Calculated properties

1. TiSnAg₂S₄ (Pmn2₁): DFT-PBEsol elastic Debye temperature 139.8 K
2. MgSc2Ir, (110) film, about 9 Å thick (on the ordered crystal's own axes): DFT-r2SCAN density of states within about 0.2 eV of the Fermi level 0.723 states/eV per atom
3. Os₂PuSi₂ (I4/mmm), (100) face, d_slab = 4.1 Å: PBEsol+SOC density of states within about 0.2 eV of the Fermi level 1.780 states/eV per atom, largest spin moment on one atom 4.509 μB, largest orbital moment on one atom, in size 2.613 μB
4. NiAs-type TiS: DFT-r2SCAN density of states within about 0.4 eV of the Fermi level 0.603 states/eV per atom